First-principles data

Task: estimate the HISS result for an O vacancy in amorphous In-Ga-Zn oxide (In:Ga:Zn = 3:2:1) (mean over samples, Fermi level at the conduction band minimum, against ½O2) (remark: a learned potential made the glass; not checked against measurements).
Answer: combined formation (lowest) and long-range migration energy, E_f + E_b, in the +2 charge state 4.41 eV

Q: What does HSE06 give for Y at the Si position in β-Si3N4 (P63/m) (total magnetic moment 1 μB for q = 0 and 0 μB for q = -1) (remark: such values missed their lab check)?
A: The effective phonon energy at charge 0, 0/-1 configuration coordinate is 59 meV, the relaxation energy in charge state -1, from the equilibrium geometry of charge state 0 is 0.82 eV, the Huang–Rhys factor in charge state -1, starting from the geometry of charge state 0 is 11, the effective phonon energy at charge -1, 0/-1 configuration coordinate is 68 meV and the free-to-bound emission linewidth at 0 K (electron capture in charge state 0) is 0.63 eV.

Q: What does HSE06-D3(BJ)//r²SCAN+rVV10 give for the etch step (*O)2ZrF2 + H2O(g) → (*O)ZrF2(OH)···*OH (H2O adding across the Zr-O back bond; once the site has reacted with 1 HF; Zr in place of the reacting Si atom; the site also has a dative bond to *OH) on (101) surface of α-cristobalite SiO2 with a single-silanol density of 4.9 nm⁻² (simulation cell of 1.63 nm²) (remark: not checked against measurements)?
A: The adsorption energy ΔE_ads of the unreacted species (more negative = more strongly bound) is -0.87 eV, the ΔE (separated reactants → product) is -0.14 eV and the reaction energy E_rxn of product formation at the best site located, referenced to infinitely separated reactants is -0.15 eV.

Q: What does r²SCAN on HSE06 geometries give for a vacancy of As next to interstitial H in zinc-blende GaAs (F-43m) (charge -1, spin 1/2, about C1 symmetry, nucleus: H with 1 Ga at 1.58 Å, part of the defect, 2.56 Å from the atom with the most spin) (remark: this charge is never the stable one)?
A: The ¹H Fermi contact coupling is 1.33 MHz, the electron–nuclear dipolar coupling A_dip of ¹H (A∥ = A_iso + 2A_dip) is 5.31 MHz and the integrated spin magnetization in the atom's Voronoi volume is 0.064 electrons.

Q: What does transition-state theory on RPBE//r²SCAN+rVV10 give for the reaction SiHCl3(g) → SiHCl2* + Cl* (dissociative adsorption) at the two atoms of one dimer (bare Si and bare Si) on otherwise H-covered Si(001)-2×1, with one P atom just under the site (2.36 nm² cell) (remark: r2SCAN+rVV10 missed its lab check on barriers)?
A: The log10 of the reaction rate per free site in s⁻¹ from the gas at 1 Torr and 400 °C is -5.9, the log10 of the reaction rate per free site in s⁻¹ from the gas at 1 Torr and 600 °C is -4.3, the log10 of the reaction rate per free site in s⁻¹ from the gas at 1 Torr and 800 °C is -3.3 and the log10 of the reaction rate per free site in s⁻¹ from the gas at 1 Torr and 1000 °C is -2.5.

Q: What does LAK on r²SCAN geometries give for the 3C polytype of SiC (F-43m) in which gallium substitutes for 1.56% of the carbon atoms (7.6×10²⁰ dopants per cm³) (periodic neutral impurities, r2SCAN lattice of the undoped host, spin-orbit coupling neglected) (remark: not checked against measurements)?
A: The atom-projected weight of Ga at the conduction band edge E_C is 1.6 % and the CBM spin splitting (minority − majority) is 0.006 eV.

Task: estimate the HSE06 ΔSCF on r²SCAN geometries result for C at the S position neighboring C at the S position in molybdenite (MoS2) (P63/mmc) (2H polytype, at the measured lattice, charge 0, atom: Mo with 2 C at 2.02 to 2.03 Å and 4 S at 2.40 Å, 2.0 Å from the defect) (remark: such values missed their lab check, which had only other elements).
Answer: Mo 3d core-electron binding energy shift (ΔCEBE) relative to the pristine lattice -0.36 eV

Q: What does LAK on r²SCAN geometries give for an In atom (bonded to 5 O; 1.79 Å from the defect) at an O vacancy holding one H (charge -1; as H on metal; the missing O was bonded to 2 In and 1 Ga; nearest metals In at 1.7 Å, In at 1.8 Å, In at 2.1 Å, In at 3.0 Å and In at 3.6 Å) in a-InGaZnO (In:Ga:Zn = 4:1:1) (remark: such values missed their lab check, which had only other elements; a learned potential made the glass; it may ionize in a larger cell; metals trap two of the electrons, and in HSE06 such forms are almost never as stable as charge +1)?
A: The indium-115 quadrupolar coupling C_Q is 126 MHz.

Task: estimate the LAK on r²SCAN geometries result for an O atom (bonded to 1 In and 2 Ga; 3.08 Å from the defect) at an O vacancy holding one H (charge -1; as H on metal; the missing O was bonded to 2 In and 2 Ga; nearest metals Ga at 1.9 Å, Ga at 2.4 Å, In at 2.5 Å, In at 2.6 Å and In at 2.7 Å) in amorphous indium gallium oxide with an atomic In:Ga ratio of 1:2 (remark: such values missed their lab check; a learned potential made the glass; metals trap two of the electrons, and in HSE06 such forms are almost never as stable as charge +1).
Answer: ¹⁷O C_Q 4.02 MHz

Q: What does transition-state theory on optB88-vdW//r²SCAN+rVV10 give for (cyclopentadienyl)tris(dimethylamido)hafnium adsorbed on a full inhibitor layer of butylphosphonic acid (bound by BuPO3H2 → PC4H10O3* + ½ H2; 5.4 per nm²), less one molecule per cell, on bare W(110) (1.48 nm² cell, gas at 10 Pa) (remark: not checked against measurements; the reference layer relaxed to a lower form; with estimated vibrations)?
A: The lg θ_eq for molecular adsorption at 250 °C, with no reactions considered is -8.5.

Task: estimate the r²SCAN ΔSCF on r²SCAN+rVV10 geometries result for a C atom (bonded to 3 H and N; one of 2 alike) of intact adsorbed HNMe2 on clean (100)-oriented TiN surface (at a coverage of 0.86/nm²) (remark: its lab check passed, but had no case like this; the hole is probably overscreened in this small cell).
Answer: BE(C 1s) relative to the Fermi edge with single-line experimental calibration 287.18 eV

Q: What does PBEsol + Boltzmann transport give for atomic sulfur on the aluminum-terminated (100) facet of NiAl in the CsCl structure (one adatom per cell) (simulation cell covering 131 Å² of surface) (remark: the same calculation in r2SCAN missed its lab check on pure metals)?
A: The surface diffuseness 1 − p (0 = fully specular) is 0.191, the dρ/d(1/t) per surface in the thick-film limit is 2.19 μΩ cm nm, the σ_diff per defect is 22.1 Å² and the Δ(ρt) relative to the clean surface, per defect per nm² is 2.53 μΩ cm nm.